Crystal; Symmetry; System; Theory; Theoretical bandgap [eV]; expt.
Cs4Mg2Cd2Sb3As; Fmm2; -; HSE06; 0.86; -
Cu2In2S3Te; C2; at 3 gigapascals; r2SCAN; 0.47; -
Ca6HfS8; Fm-3m; -; SOGGA11-X; 5.13; -
ThSnS3; P2_1/m; -; DD-RSH-CAM; 1.62; -
ScICl; C2/m; -; HSE06+D3(BJ); 0.00; -
BiPSe3; P21/m; -; GW (G₀W₀@r2SCAN); 0.59; -
Ir2ZnAl; P4/mmm; -; r2SCAN; 0.00; -
Ag2UO4; Cmmm; -; r2SCAN50; 5.82; -
C18H18Cl2N2O2; P-1; -3% biaxial strain in the (010) plane; LDA; 2.68; -
L10 TiRh; -; ε_biax = +1% in the (001) plane; r2SCAN+rVV10; 0.00; unstrained TiRh (phase not stated): band gap = 0 eV (a metal, no gap)
TaPd12; Im-3; -; r2SCAN; 0.00; -
NbMn2Te6; C2/m; ε_biax = +0.8% in the (010) plane; HSE06; 0.00; -
HfCo2Ga; Pm-3m; -; PBEsol+DMFT; 0.00; -
Cu4InGaAl2S8; Amm2; -; M06-HF; 7.84; -
Pb2Zn2SeTe3; P3m1; -; PBEsol+U; 0.66; -
C16H22Br6F2P2Sn; P-1; -; optB86b-vdW; 1.60; -